| crystal | case | functional | remark | ε(+2/+1) − E_VBM, a-Hf0.5Zr0.5O2 [eV] |
|---|---|---|---|---|
| interstitial-type H defect near the boundary of non-crystalline Hf0.5Zr0.5O2 on non-crystalline SiO2 | within amorphous Hf0.5Zr0.5O2, 4.5 Å off interface 1, attached to 1 O in charge state q = +2, to 1 Hf and 1 Zr in charge state q = -2 | HISS | one site in one model; the glass itself may hold the carrier; the same calculation in HSE06 missed its lab check | 0.63 |